Computed values

DFT-r2SCAN gives Ti2Nb4Al4C9 (space group R-3m) a net magnetization of 0.0 μB per atom.

DFT-PBEsol gives defect pyrochlore CsO6W2 a net magnetization of 0.1 μB per atom.

r²SCAN+U+rVV10 gives Fe2V3O8 (space group Cmc21) a net magnetization of 0.0 μB per atom.

DFT-r2SCAN predicts that Rh4Y3Zr (space group No. 123) has a net magnetization of 0.0 μB per atom.

DFT-r2SCAN gives HfO4RaSr (space group No. 12) a net magnetization of 0.0 μB per atom.

DFT-r2SCAN gives EuHfO6Sb (space group No. 149) (remark: the magnetic order is undecided) a net magnetization of 0.7 μB per atom.

DFT-HSE06 predicts that AlH5K2 (space group No. 123) has a net magnetization of 0.0 μB per atom.

r²SCAN+U+rVV10 gives Cl3FeIn (space group No. 15) a net magnetization of 0.0 μB per atom.

HSEsol gives germanium(II) telluride (GeTe) (space group No. 198) a net magnetization of 0.0 μB per atom.

DFT-r2SCAN predicts that CeFeH2Sn (space group No. 63) has a net magnetization of 0.0 μB per atom.

r²SCAN+rVV10 gives Br2ClCsGe (space group No. 8) a net magnetization of 0.0 μB per atom.

r²SCAN+U gives chromium sesquioxide (Cr2O3) (space group No. 56) a net magnetization of 0.0 μB per atom.

DFT-PBE predicts that Ag2O4SrZr (space group No. 12) has a net magnetization of 0.0 μB per atom.

DFT-r2SCAN predicts that BiPt2 (space group No. 227) has a net magnetization of 0.0 μB per atom.

r²SCAN+rVV10 predicts that disodium selenide (Na2Se) (space group No. 64) has a net magnetization of 0.0 μB per atom.

DFT-r2SCAN predicts that 2H-stannic sulfide (space group No. 164) has a net magnetization of 0.0 μB per atom.

r²SCAN+U predicts that FeNa2O4Sc (space group No. 166) (remark: the magnetic order is undecided) has a net magnetization of 0.6 μB per atom.

r²SCAN+rVV10 predicts that AsBrCdHg (space group No. 10) has a net magnetization of 0.0 μB per atom.

r²SCAN+U gives V4O4(OH) (space group Cm) a net magnetization of 0.0 μB per atom.

DFT-PBE predicts that Cl6CoNaRb2 (space group No. 225) has a net magnetization of 0.0 μB per atom.

r²SCAN+U predicts that F3FeMgO (space group No. 9) has a net magnetization of 0.0 μB per atom.

DFT-r2SCAN gives As2LaMn2 (space group No. 139) a net magnetization of 0.0 μB per atom.

r²SCAN+rVV10 gives Na2La2SnSe5 (space group Cm) a net magnetization of 0.0 μB per atom.

r²SCAN+U predicts that Cl6FeLiMn (space group No. 34) has a net magnetization of 0.0 μB per atom.